Simulation summary

| formula | space group | functional | result |
|---|---|---|---|
| half-Heusler NbRuSb | - | r2SCAN meta-GGA | rms displacement along one axis at 0 K (Nb) 0.033 Å; rms displacement along one axis at 0 K (Ru) 0.032 Å; rms displacement along one axis at 0 K (Sb) 0.032 Å |
| ordered Ba$_{0.25}$Sr$_{0.75}$S | No. 123 | r2SCAN+rVV10 | rms displacement along one axis at 0 K (Ba) 0.037 Å; rms displacement along one axis at 0 K (Sr) 0.043 Å; rms displacement along one axis at 0 K (S) 0.055 Å |
| SrMnO4 | P21/c | r2SCAN+U | rms displacement along one axis at 0 K (Sr) 0.044 Å; rms displacement along one axis at 0 K (Mn) 0.041 Å; rms displacement along one axis at 0 K (O) 0.068 Å |
| Sr$_4$ZrN$_4$ | No. 2 | r2SCAN meta-GGA | rms displacement along one axis at 0 K (Sr) 0.042 Å; rms displacement along one axis at 0 K (Zr) 0.034 Å; rms displacement along one axis at 0 K (N) 0.064 Å |
| Ca5As4P4 | C2/m | r2SCAN meta-GGA | rms displacement along one axis at 0 K (Ca) 0.054 Å; rms displacement along one axis at 0 K (As) 0.043 Å; rms displacement along one axis at 0 K (P) 0.050 Å |
| GdBi2AuO6 | P2/m | r2SCAN meta-GGA | rms displacement along one axis at 0 K (Gd) 0.033 Å; rms displacement along one axis at 0 K (Bi) 0.031 Å; rms displacement along one axis at 0 K (Au) 0.030 Å; rms displacement along one axis at 0 K (O) 0.058 Å |
| GdCuO$_2$ | No. 166 | r2SCAN meta-GGA | rms displacement along one axis at 0 K (Gd) 0.034 Å; rms displacement along one axis at 0 K (Cu) 0.050 Å; rms displacement along one axis at 0 K (O) 0.055 Å |
| MgMnGa$_2$O$_6$ | No. 146 | r2SCAN+U | rms displacement along one axis at 0 K (Mg) 0.048 Å; rms displacement along one axis at 0 K (Mn) 0.033 Å; rms displacement along one axis at 0 K (Ga) 0.036 Å; rms displacement along one axis at 0 K (O) 0.050 Å |
| Ca$_4$Ta$_2$O$_9$ | No. 165 | r2SCAN meta-GGA | rms displacement along one axis at 0 K (Ca) 0.046 Å; rms displacement along one axis at 0 K (Ta) 0.028 Å; rms displacement along one axis at 0 K (O) 0.056 Å |
| Zn$_2$GeSiAs$_4$ | No. 82 | r2SCAN meta-GGA | rms displacement along one axis at 0 K (Zn) 0.047 Å; rms displacement along one axis at 0 K (Ge) 0.040 Å; rms displacement along one axis at 0 K (Si) 0.048 Å; rms displacement along one axis at 0 K (As) 0.040 Å |
| Al2S3 | I41/amd | r2SCAN meta-GGA | rms displacement along one axis at 0 K (Al) 0.052 Å; rms displacement along one axis at 0 K (S) 0.048 Å |
| CsSnSe$_3$ | No. 2 | r2SCAN+rVV10 | rms displacement along one axis at 0 K (Cs) 0.053 Å; rms displacement along one axis at 0 K (Sn) 0.042 Å; rms displacement along one axis at 0 K (Se) 0.051 Å |
| Cs$_2$Au$_2$TiTe$_4$ | No. 21 | r2SCAN+rVV10 | rms displacement along one axis at 0 K (Cs) 0.050 Å; rms displacement along one axis at 0 K (Au) 0.044 Å; rms displacement along one axis at 0 K (Ti) 0.045 Å; rms displacement along one axis at 0 K (Te) 0.042 Å |
| Ge2Ir2Pr | #129 | r2SCAN meta-GGA | rms displacement along one axis at 0 K (Pr) 0.035 Å; rms displacement along one axis at 0 K (Ir) 0.030 Å; rms displacement along one axis at 0 K (Ge) 0.038 Å |
| AgIn$_5$O$_8$ | No. 216 | r2SCAN meta-GGA | rms displacement along one axis at 0 K (Ag) 0.047 Å; rms displacement along one axis at 0 K (In) 0.035 Å; rms displacement along one axis at 0 K (O) 0.055 Å |
| LiNbO3-type manganese metastannate | - | r2SCAN+U | rms displacement along one axis at 0 K (Mn) 0.043 Å; rms displacement along one axis at 0 K (Sn) 0.030 Å; rms displacement along one axis at 0 K (O) 0.055 Å |